First-principles data

monoclinic ZrO$_2$, oxygen self-interstitial neighboring tantalum incorporated on the zirconium sublattice, most favourable atomic arrangement for each defect charge
functional: HSE06
remark: not checked against measurements
formation energy relative to the unstrained crystal at -1.5% hydrostatic volume strain, charge -1, Fermi energy at the valence band edge: -55 meV
formation energy relative to the unstrained crystal at +1.5% hydrostatic volume strain, charge -1, Fermi energy at the valence band edge: 74 meV
formation energy at -2% (001) biaxial strain relative to the unstrained crystal, charge state -1, Fermi level at the valence band maximum: -116 meV
formation energy at +2% (001) biaxial strain relative to the unstrained crystal, charge state -1, Fermi level at the valence band maximum: 186 meV
change in defect formation energy at -1% strain under uniaxial stress along [100], charge state -1, Fermi level at the VBM: -59 meV
change in defect formation energy at +1% strain under uniaxial stress along [100], charge state -1, Fermi level at the VBM: 71 meV

(0001) face of beta-Si$_3$N$_4$ bearing 6.0 OH and 6.0 NH species per square nanometre, Ta atom (bonded to 5 Cl, and to O of the surface) of intact adsorbed TaCl5, areal coverage of 0.67 per square nanometer
functional: HSE06 ΔSCF on r2SCAN+rVV10 geometries
remark: not checked against measurements; the surface is metastable, as it has a lower form; a bond of the surface opens; less sure, as electrons probably drifted into a level that the hole pulls down; less sure for a transition metal in a compound
shift in Ta 4f7/2 core ionisation energy relative to tantalum attached to 5 Cl in TaCl$_5$ gas: -1.49 eV

aluminum interfacial diffusion at the coincidence-lattice interface of Mo(110) against Ta-terminated WC-type TaN(0001), 15:14 lattice match, 0.4° rotation, strains of 1.4% and -0.7% in TaN
functional: RPBE
remark: the same calculation in r2SCAN missed its lab check; an idealized interface
migration energy of the Al–vacancy pair on Mo sites along [-111]: 1.73 eV
migration energy of the Al–vacancy pair on Mo sites along [1-12]: 1.42 eV

B on Si's site with added H near the interface of Si3N4 on Si(001), 0.7 Å into the Si from interface 1
functional: HSE06
remark: one site in one model
total spin magnetisation in charge state 0: 0.00 μ_B

4H-SiC in P63mc, Ge on Si's site next to interstitial H, on the quasi-cubic site of Si, net spin 1 μB at charge 0 and 0 μB at charge -1
functional: r²SCAN
remark: one charge is never the lowest (negative U); the pair isn't bound at some charges; such values missed their lab check
relaxation energy in charge state 0, from the equilibrium geometry of charge state -1: 0.55 eV
Huang–Rhys factor for lattice relaxation after the charge-state change -1 → 0, evaluated in charge state 0: 8.5
effective phonon energy at charge 0, 0/-1 configuration coordinate: 59 meV
relaxation energy in charge state -1, from the equilibrium geometry of charge state 0: 0.60 eV
Huang–Rhys factor for lattice relaxation after the charge-state change 0 → -1, evaluated in charge state -1: 8.7
effective phonon energy at charge -1, 0/-1 configuration coordinate: 65 meV

the gas-phase protolysis YCp3 + HCl → YCp2Cl + CpH
functional: ωB97M-V//ωB97X-D3(BJ)
remark: this method missed its lab check on activation energies
298 K activation enthalpy for the singlet channel measured from the separated-reactant asymptote: -5.3 kJ mol⁻¹

metal-ferroelectric-metal stack of (111)-oriented Pca2_1 Hf$_{0.5}$Zr$_{0.5}$O$_2$ and Ir(111) electrodes at zero bias, 6 cation planes thick, ordered alloy, fcc Ir strained to fit the film, abrupt single-domain model, polarization counted from cubic fluorite, with 1/2 N added for each outermost cation at its top interface, at the top electrode
functional: PBEsol with a finer k-mesh on r2SCAN+rVV10 geometries
remark: the same calculation in r2SCAN+rVV10 missed its lab check; includes any change in the interface's bonding
change in electron barrier height on polarisation reversal (pointing away from the electrode minus towards it): 0.47 eV

diffusion of the interstitial O along the coincidence interface of Si-terminated CoSi2(111) with Ta-terminated WC-type TaN(0001), 7:12 lattice match, 10.9° rotation, strains of -2.2% and -2.2% in TaN
functional: r²SCAN
remark: this method missed its lab check; an idealized interface
migration activation energy E$_a$,m parallel to [-101]: 1.92 eV
migration activation energy E$_a$,m parallel to [1-21]: 1.92 eV
lowest activation energy for migration along the boundary minus that in the bulk: 0.77 eV
migration barrier in the easiest direction minus the bulk's, plus the segregation energy: -0.79 eV

TiSi$_2$ (titanium silicide) in No. 63, migration of the boron interstitial, via kick-out of Si by B, along the fastest direction [001], p(B$_2$H$_6$) = p(H$_2$) = 1 bar, assuming a dilute solution and no compound formation
functional: PBEsol + harmonic transition-state theory on rescaled r2SCAN geometries and vibrations
remark: not checked against measurements; one hop wasn't confirmed by a DFT saddle, so a barrier may be higher; reaching this path from the most stable site may cost more
base-10 logarithm of the permeability in atoms per meter per second at 100 °C: -19.7
base-10 logarithm of the permeability in atoms per meter per second at 400 °C: 1.2
base-10 logarithm of the permeability in atoms per meter per second at 800 °C: 11.1

RuO2 in P42/mnm, rutile-type structure, in tension along [001], other stresses relaxed
functional: r²SCAN
remark: past the first instability in r2SCAN
separation of the ruthenium–oxygen neighbours most extended by the load at 15% applied tensile strain: 2.133 Å
separation of the ruthenium–oxygen neighbours most extended by the load at 17.5% applied tensile strain: 2.168 Å
separation of the ruthenium–oxygen neighbours most extended by the load at 20% applied tensile strain: 2.202 Å
separation of the ruthenium–oxygen neighbours most extended by the load at 21.2% applied tensile strain: 2.219 Å
separation of the ruthenium–oxygen neighbours most extended by the load at 22.5% applied tensile strain: 2.237 Å
separation of the ruthenium–oxygen neighbours most extended by the load at 23.8% applied tensile strain: 2.255 Å

amorphous In-Ga-Zn oxide (In:Ga:Zn = 1:3:6), Ga atom (bonded to 5 O; 3.18 Å from the defect) at interstitial H (charge -1; as a hydroxyl; nearest metals Zn at 2.6 Å, Zn at 2.6 Å, Zn at 2.6 Å, Ga at 2.6 Å and Zn at 2.8 Å)
functional: r²SCAN
remark: such values missed their lab check; a learned potential made the glass; it may ionize in a larger cell; metals trap two of the electrons, and in HSE06 such forms are almost never as stable as charge +1; includes a lasting rearrangement of the glass
⁷¹Ga quadrupole coupling constant (C_Q): -25.9 MHz
η (EFG): 0.40

amorphous oxide of In and Zn in the atomic ratio 1:5, O atom (bonded to 4 Zn; 2.76 Å from the defect) at interstitial H (charge -1; as a hydroxyl; nearest metals Zn at 2.4 Å, Zn at 2.4 Å, In at 2.6 Å, Zn at 2.7 Å and In at 2.9 Å)
functional: LAK on r2SCAN geometries
remark: such values missed their lab check; a learned potential made the glass; it may ionize in a larger cell; metals trap two of the electrons, and in HSE06 such forms are almost never as stable as charge +1
C_Q(¹⁷O): 2.63 MHz

reaction MoCp2Cl2(g) + 5/4 NH3(g) → Mo(s) + 7/4 CpH(g) + 5/4 HCN(g) + 2 HCl(g)
functional: ωB97M(2) with measured sublimation enthalpies
remark: the same calculation in ωB97M-V missed its lab check
ΔH_298K for the reaction: 3.22 eV

monoclinic HfO$_2$ in No. 14, tin incorporated on the hafnium sublattice neighboring sulfur incorporated on the oxygen sublattice, charge +1, spin 1/2, on the O site with 3 Hf at a mean 2.08 Å, about C1 symmetry, nucleus: O with 3 Hf at 2.08 to 2.14 Å, 2.97 Å from the atom with the most spin
functional: HSE06
remark: this charge is never the stable one
p-orbital spin population in the atom's PAW sphere: 0.023 electrons

a-Hf$_2$Si$_2$O$_5$N$_2$, one H2 molecule, at one cell's bottleneck, in a ring of 3 Hf, 2 Si, 1 N and 4 O atoms, centred 1.57 Å from the nearest atom of the undisturbed glass, closest contact H to O 1.69 Å
functional: r2SCAN+rVV10
remark: not checked against measurements; a learned potential made the glass; bonds of the glass change
permeation activation energy E$_P$ (maximum along the most favorable pathway through the glass, measured from the free gas): 1.67 eV
diffusion barrier (highest point on the lowest-barrier path through the glass, relative to the lowest-energy site): 1.96 eV
ZPE-corrected minus uncorrected permeation barrier: 0.20 eV

(101)-oriented alpha-cristobalite SiO$_2$ with a silanol number of 4.9 OH/nm2 (all single silanols), reaction O-Sn(tBu)(NMe2)2* + NH3 → O-Sn(tBu)(NH2)(NMe2)* + HNMe2 (co-reactant's ligand exchange; following O-H* + Sn(tBu)(NMe2)3 → O-Sn(tBu)(NMe2)2* + HNMe2; the grafted Sn is bonded to one O of the surface), periodic cell with a 1.63 nm² cross section
functional: transition-state theory on HSE06-D3(BJ)//r2SCAN+rVV10 with a CCSD(T) cluster correction
remark: r2SCAN+rVV10 missed its lab check on barriers; a lower path may exist
common logarithm of the rate coefficient in s⁻¹ for reaction from the adsorbed state at T = 300 °C: 2.9
common logarithm of the rate coefficient in s⁻¹ for reaction from the adsorbed state at T = 400 °C: 4.2

amorphous In-Ga oxide (In:Ga = 1:2), Ga atom (bonded to 4 O; 2.40 Å from the defect) at interstitial H (charge -1; as a hydroxyl; nearest metals Ga at 2.4 Å, Ga at 2.4 Å, Ga at 2.5 Å, Ga at 2.7 Å and In at 2.9 Å)
functional: LAK on r2SCAN geometries
remark: such values missed their lab check; a learned potential made the glass; metals trap two of the electrons, and in HSE06 such forms are almost never as stable as charge +1; includes a lasting rearrangement of the glass; the sign means little, as η is near 1
⁷¹Ga quadrupole coupling constant (C_Q): -13.3 MHz

reaction of Ni(CH$_2$CHCH$_2$)$_2$(g) with 11 AlH(CH$_3$)$_2$(g) to give NiAl$_3$(s), 2 Al(CH$_2$CHCH$_2$)(CH$_3$)$_2$(g), 6 Al(CH$_3$)$_3$(g) and 11/2 H$_2$(g)
functional: CCSD(T) with measured sublimation enthalpies and rev-vdW-DF2's formation energy of the solid
ΔH_298K for the reaction: -6.95 eV

amorphous In-Ga-Zn-O (In:Ga:Zn = 1:4:1), O atom (bonded to 3 Ga; 2.94 Å from the defect) at an O vacancy holding two H (charge 0; as two H on metals; the missing O was bonded to 2 Ga and 1 Zn; nearest metals Ga at 1.8 Å, Ga at 2.4 Å, Zn at 2.6 Å, Ga at 3.0 Å and Ga at 3.6 Å)
functional: r²SCAN
remark: such values missed their lab check; a learned potential made the glass; includes a lasting rearrangement of the glass
C_Q(¹⁷O): 4.82 MHz
η (EFG): 0.48

interstitial H near the interface of Al2O3 on In0.5Ga0.5As(110), 0.2 Å into the amorphous Al2O3 from interface 2, the lower (110) face of In0.5Ga0.5As against Al2O3, bonded to 1 As at charge +1, bonded to 1 Al + 1 Ga at charge -1, Fermi level at the VBM of In0.5Ga0.5As, against H2 molecules
functional: HISS
remark: one site in one model; not checked against measurements
defect formation energy in charge state +1: -0.62 eV

clean GaN(10-10) surface, N atom (bonded to 2 C and Sn; one of 2 alike) of intact adsorbed Sn(NMe2)4, areal coverage of 1.01 per square nanometer
functional: HSE06 ΔSCF on r2SCAN+rVV10 geometries
remark: not checked against measurements
N 1s core-level shift relative to N bonded to 2 C and Sn in gas-phase Sn(NMe2)4: -0.40 eV

Al$_2$O$_3$ film on the GaN(0001) substrate, Ga atom (bonded to 1 O at 1.89 Å and 3 N at 1.95 to 1.96 Å; 2.3 Å from the defect's centre; 0.7 Å into the GaN from the interface at the Ga face (0001) of GaN) at interstitial H (charge +1; 2.2 Å into the GaN from the interface at the Ga face (0001) of GaN) in a stack
functional: PBEsol ΔSCF on HSE06 geometries
remark: atoms' shifts narrowly missed their lab check; one small model of the interface; the glass has partly ordered
Ga 2p core-level shift relative to the same atom in the defect-free structure: 0.37 eV
initial-state contribution to the Ga 2p core-level shift relative to the same atom without the defect: 0.35 eV
final-state contribution to the Ga 2p core-level shift relative to the same atom without the defect: 0.02 eV

amorphous InGaZnO$_4$ surface model (OH coverage = 6.9 nm⁻²), band of the antisymmetric W-O stretch of O bonded to Ga and W (mixed with the Ga-O stretch of O bonded to Ga and W; one mode per cell) at the reacting site after the step O-H* + O-WF5* → (O)2WF4* + HF (earlier: WF6 binds at O-H and loses F as HF), lateral cell size 1.2 nm²
functional: rev-vdW-DF2
remark: not checked against measurements; one small patch, and a learned potential made the glass; the product may have lower forms
surface-normal component of the infrared intensity per cell: 8.1 km/mol

amorphous In-Ga-Zn-O (In:Ga:Zn = 2:1:3), O atom (bonded to 2 In and 2 Zn; 2.41 Å from the defect) at an O vacancy (charge +2; the missing O was bonded to 2 In and 1 Zn; nearest metals Zn at 2.1 Å, In at 2.4 Å, In at 2.8 Å, Zn at 3.1 Å and Zn at 3.1 Å)
functional: LAK on r2SCAN geometries
remark: such values missed their lab check; a learned potential made the glass; includes a lasting rearrangement of the glass
C_Q(¹⁷O): 1.78 MHz

AlN(10-10) slab whose top Al atoms each carry one NH$_2$ and whose top N atoms each carry one H, reaction N-AlCl2* + NH2 → N-AlCl(NH2)* + Cl (ligand's substitution by a radical; following N-H* + AlCl3 → N-AlCl2* + HCl; the grafted Al is bonded to one N and two NH2 of the surface), periodic cell with a 0.93 nm² cross section
functional: r2SCAN+rVV10
remark: not checked against measurements
reactant adsorption energy (negative if bound): -0.26 eV
reaction energy with reactants and products at infinite separation: 0.83 eV
reaction energy from isolated reactants to adsorbed products (before desorption): -0.63 eV
desorption energy E$_{des}$ of the gaseous product: 1.46 eV

rutile GeO$_2$, silicon incorporated on the germanium sublattice neighboring arsenic incorporated on the germanium sublattice, charge 0, spin 1/2, about C2v symmetry, nucleus: O with 3 Ge at 1.88 to 1.90 Å, 4.34 Å from the atom with the most spin, mean of 2 alike
functional: HSE06
remark: this charge is never the stable one
p-orbital spin population in the atom's PAW sphere: 0.006 electrons

Sc-substituted polar orthorhombic Hf$_{0.75}$Zr$_{0.25}$O$_2$ with Sc on 12.5% of cation sites and 3.12% of the O sites vacant to compensate it, stress-free, Hf$_{21}$Zr$_7$Sc$_4$O$_{62}$ SQS supercell, one configuration
functional: r2SCAN+rVV10
crystal volume per cation-sublattice site: 33.27 Å^3
mean polar displacement of the anions from their fluorite sites: 0.222 Å

RuCl(CO)2 adsorbed on Al/Ru-terminated RuAl(110)
functional: optB88-vdW//rev-vdW-DF2
remark: the same calculation in rev-vdW-DF2 missed its lab check
reaction energy of formation from solid ruthenium and the gases CH$_4$, H$_2$O, HCl and H$_2$: 1.12 eV

amorphous Ga-Zn oxide (Ga:Zn = 1:1), O atom (of those within 4 Å) whose 1s level changes most at an O vacancy (charge 0)
functional: r2SCAN with a full core hole
remark: such values missed their lab check; a learned potential made the glass; some sites include a lasting rearrangement of the glass
mean shift of the O K-edge absorption onset relative to the same atom in the defect-free structure (32 sites): -0.29 eV
shift of the O K-edge absorption threshold with respect to the same atom in the absence of the defect, minimum across 32 sites: -0.78 eV
maximum signed shift among 32 sites of the O K-edge NEXAFS onset from that of the same atom in the defect-free cell: 0.85 eV
1σ width of the distribution of O K-edge absorption onset shifts over 32 sites: 0.36 eV
O K-edge XAS onset shift vs. the same atom without the defect (mean of the 10 sites with 2 Ga and 1 Zn nearest neighbors): -0.47 eV
O K-edge XAS onset shift vs. the same atom without the defect (mean of the 6 sites with 2 Ga and 2 Zn nearest neighbors): -0.15 eV

Mo2C in Pbcn, dissolved K, rich limits set by the pure elements or spontaneous vacancies, ignoring other compounds
functional: RPBE on r2SCAN geometries
remark: the same calculation in r2SCAN missed its lab check
equilibrium E$_a$ for Mo-vacancy-assisted diffusion from the ground-state site, Mo-rich: 4.54 eV
equilibrium activation energy for diffusion by the Mo vacancy mechanism, relative to its most stable site (C-rich limit): 4.26 eV

amorphous In-Ga-Zn-O (In:Ga:Zn = 2:1:1), O atom (bonded to 1 In and 2 Ga; to 1 In, 2 Ga and 1 Zn without the defect; 2.08 Å from the defect) at an O vacancy (charge 0; the missing O was bonded to 2 In, 1 Ga and 1 Zn; nearest metals Ga at 2.2 Å, Zn at 2.2 Å, In at 2.3 Å, In at 2.6 Å and In at 3.0 Å)
functional: HSE06 on r2SCAN geometries
remark: such values missed their lab check; a learned potential made the glass; includes a lasting rearrangement of the glass
C_Q(¹⁷O): 3.70 MHz

amorphous In-Ga-Zn-O (In:Ga:Zn = 1:1:4), Zn atom (bonded to 4 O; 3.74 Å from the defect) at an O vacancy with one H 3.4 Å away (charge -1; as H on metal; the missing O was bonded to 1 Ga and 2 Zn; the metals nearest to the vacant site are Zn at 1.6 Å, Zn at 1.7 Å, Zn at 2.1 Å, Zn at 2.2 Å and Zn at 3.3 Å)
functional: LAK on r2SCAN geometries
remark: such values missed their lab check; a learned potential made the glass; it may ionize in a larger cell; metals trap two of the electrons, and in HSE06 such forms are almost never as stable as charge +1; includes a lasting rearrangement of the glass
⁶⁷Zn quadrupolar coupling constant C_Q: -22.5 MHz